DFT results

| Compound | Symmetry | Case | Functional | On-site force constant (stiffest axis, with all other atoms held) [eV/Å²] | On-site force constant (middle axis, with all other atoms held) [eV/Å²] | On-site force constant (softest axis, with all other atoms held) [eV/Å²] |
|---|---|---|---|---|---|---|
| diamond cubic Si | Fd-3m | interstitial F next to interstitial O, charge +1, C1 but nearly Cs symmetry, atom: the defect's F, with 2 Si as neighbours | r²SCAN | 20.6 | 6.41 | 1.51 |
| 4H-SiC | - | Si-Ti pair (SiC–TiSi), 4H polytype, charge -1, Cs but nearly C3v symmetry, atom: the defect's Si, with 3 Si and 1 Ti as neighbours | r²SCAN | 23.3 | 23.0 | 23.0 |